Calculated properties

We ran r²SCAN+rVV10 on trigonal RbLi2ScSb2 (P-3m1, trigonal) and found that its me* (DOS) is 6.2 m_e, its conduction band effective density of states Nc at room temperature is 3.9e+20 per cm³, its energy offset of the second conduction band from the first is 0.00 eV, its mh* is 0.44 m_e, its DOS effective mass m*_DOS (holes) is 1.8 m_e and its NV (300 K) is 6.1e+19 per cm³.
When triclinic Ba2B10O17 (P-1, triclinic) is calculated with DFT (r2SCAN), the me* (DOS) is 0.68 m_e, the conduction band effective density of states Nc at room temperature is 1.4e+19 per cm³, the energy offset of the second conduction band from the first is 0.08 eV, the mh* is 7.8 m_e, the DOS effective mass m*_DOS (holes) is 6.3 m_e and the NV (300 K) is 3.9e+20 per cm³.
When monoclinic CaCuAs2O7 (P21/c, monoclinic) is calculated with DFT (r2SCAN), the me* (DOS) is 20 m_e, the conduction band effective density of states Nc at room temperature is 2.3e+21 per cm³, the energy separation to the next conduction band of the same spin is 0.00 eV, the mh* is 21 m_e, the DOS effective mass m*_DOS (holes) is 13 m_e and the NV (300 K) is 1.2e+21 per cm³.
When orthorhombic BiCd2O2(AsO4) (Cmc21, orthorhombic) is calculated with DFT (r2SCAN), the me* (DOS) is 1.2 m_e, the conduction band effective density of states Nc at room temperature is 3.1e+19 per cm³, the energy offset of the second conduction band from the first is 1.22 eV, the mh* is 4.2 m_e, the DOS effective mass m*_DOS (holes) is 7.8 m_e and the NV (300 K) is 5.4e+20 per cm³.
When tetragonal Ba5Y8Ni4O21 (I4/m, tetragonal) is calculated with r²SCAN+U, the me* (DOS) is 1.6 m_e, the conduction band effective density of states Nc at room temperature is 5e+19 per cm³, the energy separation to the next conduction band of the same spin is 0.27 eV, the exchange splitting between the conduction band minima of the two spin channels is 0.26 eV, the mh* is 2.6 m_e and the DOS effective mass m*_DOS (holes) is 3.1 m_e.
When orthorhombic Sr2ZnP2 (Ibam, orthorhombic) is calculated with r²SCAN+rVV10, the me* (DOS) is 0.75 m_e, the conduction band effective density of states Nc at room temperature is 1.6e+19 per cm³, the energy offset of the second conduction band from the first is 0.20 eV, the mh* is 0.72 m_e, the DOS effective mass m*_DOS (holes) is 1.1 m_e and the NV (300 K) is 2.7e+19 per cm³.
We ran r²SCAN+rVV10 on KPu2Cl7 (Cmmm) and found that its me* (DOS) is 11 m_e, its conduction band effective density of states Nc at room temperature is 9.1e+20 per cm³, its energy separation to the next conduction band of the same spin is 0.05 eV, its mh* is 48 m_e, its DOS effective mass m*_DOS (holes) is 18 m_e and its NV (300 K) is 1.9e+21 per cm³.
When tetragonal ordered Mg2Sn0.5Ge0.5 (P4/mmm, tetragonal) is calculated with DFT (r2SCAN), the me* (DOS) is 0.20 m_e, the conduction band effective density of states Nc at room temperature is 2.2e+18 per cm³, the energy offset of the second conduction band from the first is 0.17 eV, the mh* is 0.30 m_e, the DOS effective mass m*_DOS (holes) is 1.1 m_e and the NV (300 K) is 2.7e+19 per cm³.
We ran DFT (r2SCAN) on K3RuO4F (I4/mcm) and found that its me* (DOS) is 19 m_e, its conduction band effective density of states Nc at room temperature is 2.1e+21 per cm³, its energy separation to the next conduction band of the same spin is 0.07 eV, its mh* is 48 m_e, its DOS effective mass m*_DOS (holes) is 29 m_e and its NV (300 K) is 4e+21 per cm³.
We ran DFT (r2SCAN) on monoclinic BaBe(AsO4)F (Cc, monoclinic) and found that its me* (DOS) is 0.54 m_e, its conduction band effective density of states Nc at room temperature is 1e+19 per cm³, its energy offset of the second conduction band from the first is 1.24 eV, its mh* is 12 m_e, its DOS effective mass m*_DOS (holes) is 17 m_e and its NV (300 K) is 1.7e+21 per cm³.
We ran DFT (r2SCAN) on monoclinic K5IO6 (C2/m, monoclinic) and found that its me* (DOS) is 0.53 m_e, its conduction band effective density of states Nc at room temperature is 9.7e+18 per cm³, its energy offset of the second conduction band from the first is 3.36 eV, its mh* is 12 m_e, its DOS effective mass m*_DOS (holes) is 19 m_e and its NV (300 K) is 2.1e+21 per cm³.
When triclinic V9Te8 (P1, triclinic) is calculated with DFT (r2SCAN), the me* (DOS) is 8.5 m_e, the conduction band effective density of states Nc at room temperature is 6.2e+20 per cm³, the energy separation to the next conduction band of the same spin is 0.21 eV, the mh* is 5.5 m_e, the DOS effective mass m*_DOS (holes) is 6.2 m_e and the NV (300 K) is 3.9e+20 per cm³.
We ran r²SCAN+rVV10 on monoclinic Cs2UAs2S6 (C2/m, monoclinic) and found that its me* (DOS) is 31 m_e, its conduction band effective density of states Nc at room temperature is 4.4e+21 per cm³, its energy offset of the second conduction band from the first is 0.00 eV, its mh* is 1.6 m_e, its DOS effective mass m*_DOS (holes) is 3.5 m_e and its NV (300 K) is 1.6e+20 per cm³.
When orthorhombic CsLi2(NH2)3 (Cmcm, orthorhombic) is calculated with r²SCAN+rVV10, the me* (DOS) is 0.48 m_e, the conduction band effective density of states Nc at room temperature is 8.2e+18 per cm³, the energy offset of the second conduction band from the first is 0.93 eV, the mh* is 1.6 m_e, the DOS effective mass m*_DOS (holes) is 2.3 m_e and the NV (300 K) is 8.8e+19 per cm³.
When monoclinic SrLa2IrO6 (P21/c, monoclinic) is calculated with DFT (r2SCAN), the me* (DOS) is 10 m_e, the conduction band effective density of states Nc at room temperature is 8.2e+20 per cm³, the energy separation to the next conduction band of the same spin is 0.00 eV, the mh* is 6.4 m_e, the DOS effective mass m*_DOS (holes) is 7.9 m_e and the NV (300 K) is 5.5e+20 per cm³.
We ran r²SCAN+U on monoclinic K2VH2F8 (P21/c, monoclinic) and found that its me* (DOS) is 19 m_e, its conduction band effective density of states Nc at room temperature is 2.1e+21 per cm³, its energy separation to the next conduction band of the same spin is 0.00 eV, its exchange splitting between the conduction band minima of the two spin channels is 0.71 eV, its DOS effective mass m*_DOS (holes) is 18 m_e and its NV (300 K) is 2e+21 per cm³.